Simulation summary

Task: estimate the r2SCAN+rVV10 result for NaGaBr4 (Pnma).
Answer: shear modulus 5.3 GPa, Young's modulus 14.0 GPa, Poisson's ratio 0.31, density 3.69 g/cm^3, bulk modulus 12.2 GPa and A^U 1.1

Task: estimate the r2SCAN+rVV10 result for NaMgPSO3·9H2O (P21).
Answer: shear modulus 11.6 GPa, Young's modulus 31.3 GPa, Poisson's ratio 0.35, density 1.74 g/cm^3, bulk modulus 34.6 GPa and A^U 0.33

Q: What does r²SCAN give for FePd7 (I4/mmm)?
A: The shear modulus is 65.9 GPa, the Young's modulus is 177 GPa, the Poisson's ratio is 0.34, the density is 11.3 g/cm^3, the bulk modulus is 185 GPa and the A^U is 0.79.

Q: What does r²SCAN give for tetragonal K3SiF7 (P4/mbm)?
A: The shear modulus is 18.2 GPa, the Young's modulus is 46.7 GPa, the Poisson's ratio is 0.28, the density is 2.88 g/cm^3, the bulk modulus is 35.4 GPa and the A^U is 1.7.